When an O atom (in C8H20N2OTa; bonded to H and Ta, and to Hf of the surface) of the adsorbed product of the step O-Ta(NtBu)(NEt2)2* + H2O → O-Ta(NtBu)(NEt2)(OH)* + HNEt2 (earlier: Ta(NtBu)(NEt2)3 binds at O-H and loses NEt2 as HNEt2) on hydroxylated (-111) surface of monoclinic HfO2 with 2.3 terminal and 2.3 bridging OH groups per nm² (adsorbate coverage of 0.76 per nm²) is calculated with PBEsol ΔSCF on r2SCAN+rVV10 geometries (remark: its lab check passed, but had no case like this; the product may have lower forms), the core-level O 1s binding energy (from the vacuum level of the adsorbate-free surface, calibrated to one measured line) is 537.16 eV and the core-level O 1s binding-energy shift (relative to the substrate's own line) is 1.81 eV.